DFT results

We ran PBEsol on r2SCAN geometries on one impact of a neutral 25 eV Xe atom on Si(100)-(2×1), with one Br on each dimer atom (incident along the normal, aimed at a point 0.1 Å from the highest Si atom, on a line that passes 0.77 Å from Br 2.1 Å above the top and 0.10 Å from Si at the top, slab at 0 K) (remark: not checked against measurements; one trajectory, not a mean) and found that its lasting energy change (of the relaxed slab and whatever left it, at rest, over the untouched slab and the free projectile) is 4.89 eV.